Calculated properties

We ran HSE06 hybrid DFT on Si on Hf's site next to Zr on Hf's site in HfO2 [Pca21] (charge -1, spin 1/2, about C1 symmetry, nucleus: O with 1 Si at 1.69 Å, 1 Hf at 2.08 Å and 1 Zr at 2.26 Å, 1.69 Å from the atom with the most spin) (remark: the electron may be partly the host's own) and found that its Fermi contact hyperfine coupling a_iso of ¹⁷O is -35.3 MHz, its ¹⁷O anisotropic HFCC A_aniso (A∥ = A_iso + 2A_aniso) is -6.23 MHz, its quadrupolar coupling constant χ of oxygen-17 is -3.52 MHz, its asymmetry parameter of the electric-field-gradient (EFG) tensor is 0.89, its spin density integrated over the atom's Voronoi cell is 0.038 electrons and its s-orbital spin population in the atom's PAW sphere is 0.004 electrons. When a Pd_Al center in corundum (aluminium oxide) (charge 0, spin 1/2, about C1 symmetry, nucleus: O with 3 Al at 1.82 to 1.96 Å and 1 Pd at 2.14 Å, 2.14 Å from the atom with the most spin) is calculated with HSE06 hybrid DFT, the Fermi contact hyperfine coupling a_iso of ¹⁷O is -75.3 MHz, the ¹⁷O anisotropic HFCC A_aniso (A∥ = A_iso + 2A_aniso) is -25.6 MHz, the quadrupolar coupling constant χ of oxygen-17 is 2.32 MHz, the asymmetry parameter of the electric-field-gradient (EFG) tensor is 0.41, the spin density integrated over the atom's Voronoi cell is 0.144 electrons and the s-orbital spin population in the atom's PAW sphere is 0.009 electrons. We ran DD-PBE0 on HSE06 geometries on Pd on Zr's site in monoclinic ZrO2 [P21/c] (charge -1, spin 1/2, about C1 symmetry, nucleus: O with 1 Pd at 1.97 Å and 2 Zr at 2.06 to 2.09 Å, 1.97 Å from the atom with the most spin) and found that its Fermi contact hyperfine coupling a_iso of ¹⁷O is -9.60 MHz, its ¹⁷O anisotropic HFCC A_aniso (A∥ = A_iso + 2A_aniso) is -3.81 MHz, its quadrupolar coupling constant χ of oxygen-17 is -6.51 MHz and its spin density integrated over the atom's Voronoi cell is 0.018 electrons.